Simulation summary

We ran PBEsol on HfSn2SiO8 (space group Cmm2) (-2.25% uniaxial strain along [010], other dimensions held) and found that its calculated energy gap is 2.06 eV.
We ran PBEsol on trigonal CuCd5O6 (space group P31m) and found that its mean atomic volume is 15.2 A^3/atom.
We ran PBE on orthorhombic Nb2WIrO8 (space group Cmm2) and found that its mean atomic volume is 11.6 A^3/atom.
We ran r2SCAN+D3(BJ) on 2H-SnS2 (remark: doubtful: it includes the strain energy of another functional's geometry) and found that its formation energy is -0.60 eV/atom. When SnS2 (P-3m1) is measured, the formation enthalpy is -154 kJ/mol (298 K).